Simulation summary

As1 La1 N1 Pt1 (space group P4/nmm) was studied in optB86b-vdW, where its formation energy equals -0.82 eV per atom.
In3 Sn2 (space group P-3m1) was studied in MACE-MPA-0 (machine-learned potential), where its formation energy equals 0.04 eV per atom.
BaRh3Ga2 (space group P6/mmm) was studied in SOGGA, where its formation energy equals -0.59 eV per atom.
Within PBEsol, Ag1 Co1 S1 Se1 (space group Cm) is found to have a formation energy of -0.29 eV per atom.
Within HSE06, Pb2CaBiBr2Cl (space group P4/mmm) is found to have a formation energy of -1.00 eV per atom.
Within AM05, Ag1 Ta2 (space group I4/mmm) is found to have a formation energy of 0.15 eV per atom.
Within HSE06, Y3ZrO (space group Pm-3m) (remark: doubtful: it includes the strain energy of another functional's geometry) is found to have a formation energy of -1.08 eV per atom.
Within SCAN, Ba1 Mo1 S4 (space group I41/a) (remark: doubtful: it includes the strain energy of another functional's geometry) is found to have a formation energy of -1.19 eV per atom.